Calculated properties

An O atom (bonded to 1 Ga and 3 Zn; 2.77 Å from the defect) at an O vacancy holding one H (charge +1; as H on metal; the missing O was bonded to 3 In and 1 Zn; nearest metals Zn at 1.9 Å, In at 2.0 Å, In at 2.4 Å, In at 2.4 Å and Ga at 3.5 Å) in amorphous InGaZnO₄ was studied in DFT (r2SCAN) (remark: not checked against measurements; a learned potential made the glass; without the cell's charged background, about 0.2 eV higher per unit of positive charge; with the core hole its sign may differ), where its initial-state O 1s binding-energy shift (relative to its element's mean in the defect-free film) equals 1.10 eV and its initial-state O 1s binding-energy shift (relative to the same atom without the defect) equals 0.10 eV.